Simulation summary

defect complex of an oxygen vacancy and an added nitrogen atom near the a-SiO₂/a-InGaZnO₄ heterointerface (6.3 Å deep in a-InGaZnO₄, measured from interface 2) was studied in DFT-HSE06 (remark: one site in one model; an unsure charge correction; a lower structure may be missing; includes a wider rearrangement of the stack; its depth differs with its charge; not checked against measurements), where its energy required to remove the N atom to a free atom, with the Fermi level at the VBM of amorphous InGaZnO₄ equals 8.07 eV and its dissociation energy for release of a free N atom, EF at midgap of a-InGaZnO₄ equals 4.14 eV.